[r²SCAN, from the optical spectrum] orthorhombic beryllium diboride (BeB₂) (Cmcm): free-carrier plasma energy = 5.27 eV
[DFT-HSE06] orthorhombic Ag1 Al1 S1 Se1 (I2₁2₁2₁): theoretical minimum direct energy gap = 2.71 eV, theoretical E_g (with SOC) = 2.64 eV, theoretical density = 4.43 g/cm³, formation energy with respect to competing phases = 6 meV atom⁻¹
[DFT-r2SCAN] rhombohedral C2 Mg1 O6 Sr1 (R3̄): total magnetic moment per atom = 0.0 μ_B/atom
[DFT-r2SCAN] Cd5Te4S (R3m): theoretical density = 5.53 g/cm³, formation energy with respect to competing phases = 32 meV atom⁻¹, cohesive energy (E_coh) = 2.32 eV atom⁻¹
[phonons alone in r²SCAN, at 300 K] hexagonal Al3 Ge2 Ir1 Sc3 (P6̄2m): electronic mean free path ℓ at room temperature calculated with r²SCAN = 8.4 nm
[strained cells' stresses (r²SCAN)] cubic Au3 La3 Sb4 (I4̄3d): input longitudinal modulus for the AMSET calculation = 131 GPa
[DFT-HSE06] lanarkite (monobasic lead sulfate): theoretical band gap E_g = 4.4 eV
[DFT-r2SCAN] cubic Rh1 Si1 V6 (Pm3̄): atomic volume = 13 Å³/atom
[r²SCAN's bands fitted to HSE06's (with spin-orbit coupling)] tetragonal Ag1 Cd1 Cu1 Si1 Te4 (I4̄), temperature: 600, bands: hse06, carriers: electrons, doping: 19: HSE06 band gap of the underlying bands, including spin–orbit coupling = 1.25 eV
[DFT-r2SCAN] monoclinic Ba1 Fe1 O6 Te1 (C2): total magnetic moment per atom = 0.0 μ_B/atom
[strained cells' levels (r²SCAN, without spin-orbit coupling)] orthorhombic cobalt phosphoselenide (CoPSe) (Pbca): valence-band deformation potential = 1.9 eV
[G0W0 from r²SCAN] monoclinic Ag1 Ga1 Mg1 Te3 (Cm), start: r²SCAN: smallest vertical quasi-particle gap at the G₀W₀ level with an r²SCAN reference = 1.31 eV, energy of the minimum direct gap above E_g in r²SCAN-based G₀W₀ = 0.03 eV
[r²SCAN+rVV10] rhombohedral Bi2 Sn1 Te4 (R3̄m): c-axis lattice thermal conductivity at room temperature from the Boltzmann transport equation with r2SCAN = 0.60 W/m-K, thermal-conductivity-weighted median phonon mean free path at room temperature from r2SCAN BTE calculations = 14.4 nm, direction-averaged phonon thermal conductivity of the isotopically pure crystal at room temperature from the Boltzmann transport equation with r2SCAN = 1.17 W/m-K, r2SCAN BTE 4ph share of heat-carrying phonon scattering at room temperature = 10.1 %
[DFT-r2SCAN] Mn3Ru13 (Amm2): total magnetic moment per atom = 0.1 μ_B/atom
[Boltzmann equation in r²SCAN] olivine-type CaMgGeO₄: relative coherence contribution to the lattice thermal conductivity at room temperature (BTE, r2SCAN) = 5.49 %, κ_L anisotropy (max/min) at room temperature from the r²SCAN phonon BTE = 1.57, κ_lat along the lowest-conductivity axis (T = 300 K, r²SCAN) = 5.09 W/m-K, average relative linewidth ⟨Γ/ω⟩ at room temperature from the r2SCAN phonon Boltzmann equation = 1.63 %, orientation-averaged phonon thermal conductivity at room temperature from r²SCAN Boltzmann transport calculations = 6.82 W/m-K
[r²SCAN+rVV10] Sc4Co7Ge6 (Im-3m): maximum local magnetic moment = 0.86 μB, net magnetization = 0.00 T, absolute value of the spin polarization at E_F = 0.00 %
[rev-vdW-DF2] BaCuGa (P213): atomic volume = 26 Å³/atom
[r²SCAN+rVV10] monoclinic O4 Ta1 Zr1(010) surface (P2₁/c): surface energy = 1.2 J/m^2
[r²SCAN+rVV10] monoclinic K1 S2 Sb1 (P2₁/c): G-modulus = 11 GPa, E = 28 GPa
[r²SCAN+rVV10] orthorhombic Cr1 Pt5 (Cmmm): maximum local magnetic moment = 2.95 μB, net magnetization = 0.00 T, absolute value of the spin polarization at E_F = 0.00 %, E(lowest non-FM order) − E(FM) = -24 meV per magnetic atom
[DFT-r2SCAN] cubic In1 Ni4 Sc1(111) surface (F4̄3m), nonmagnetic calculation: surface energy = 1.9 J/m^2
[DFT-r2SCAN] B11 TiAu(111) surface: surface energy = 1.7 J/m^2
[Boltzmann equation in r²SCAN+D4] α-MoO3 (Pnma): relative coherence contribution to the lattice thermal conductivity at room temperature (BTE, r2SCAN) = 4.00 %, orientation-averaged phonon thermal conductivity at room temperature from r²SCAN Boltzmann transport calculations = 7.57 W/m-K, mean phonon Γ/ω (r2SCAN+vdW, 300 K) = 2.1 %, r2SCAN BTE phonon thermal conductivity κ_ph in the direction of poorest heat conduction at room temperature = 2.11 W/m-K, lattice thermal conductivity anisotropy κ_max/κ_min at room temperature (dispersion-corrected r2SCAN) = 5.36
[Meep, on r²SCAN] monoclinic Cu1 In3 Sr2 (Cm): extinction ratio of the wire grid at 248 nm = 15.2 dB, pass-axis transmittance of the wire grid at 248 nm = 40 %
[DFT-r2SCAN] monoclinic Fe6 Ge5(021) surface (C2/m): vacuum work function = 4.7 eV
[Ziman's formula (on r²SCAN's electron-phonon coupling, with PBEsol's spin-orbit correction)] Pt7Cu (Fm-3m): r2SCAN phonon-limited temperature coefficient of resistivity α at room temperature with any correction for spin-orbit coupling = 0.348 % per K
[DFT-r2SCAN] NaTl (Fd-3m), (100) surface: surface energy = 0.4 J/m^2
[derived from AMSET without the carriers' screening of phonons (r²SCAN's bands fitted to HSE06's, with spin-orbit coupling), and from the phonons' Boltzmann equation (r²SCAN+rVV10)] tetragonal Ag1 In5 Te8 (P4̄2m): figure of merit zT at 600 K and optimal hole doping, with κ_l scaled from its 300 K value = 0.408
[r²SCAN+D4] AlSiS (R-3m): r2SCAN-BTE κ_l ∥ a at room temperature = 43.50 W/m-K, r2SCAN lattice thermal conductivity κ_L in the b direction at room temperature from the phonon Boltzmann equation = 43.50 W/m-K, c-axis lattice thermal conductivity at room temperature from the Boltzmann transport equation with r2SCAN = 3.13 W/m-K, r2SCAN BTE 4ph share of heat-carrying phonon scattering at room temperature = 6.7 %, thermal-conductivity-weighted median phonon mean free path at room temperature from r2SCAN BTE calculations = 83.1 nm, direction-averaged phonon thermal conductivity of the isotopically pure crystal at room temperature from the Boltzmann transport equation with r2SCAN = 30.65 W/m-K
[DFT-r2SCAN] tetragonal sodium zinc antimonide (NaZnSb) (P4/nmm): total magnetic moment per atom = 0.0 μ_B/atom
[DFT-r2SCAN] tetragonal lutetium tellurate (Lu₂TeO₆) (P4₂/mnm): theoretical minimum direct energy gap = 3.48 eV
[Meep, on r²SCAN] orthorhombic Nd2 Pb5 Rh3 (Cmc2₁): extinction ratio of the wire grid at 365 nm = 30.9 dB, pass-axis transmittance of the wire grid at 365 nm = 65 %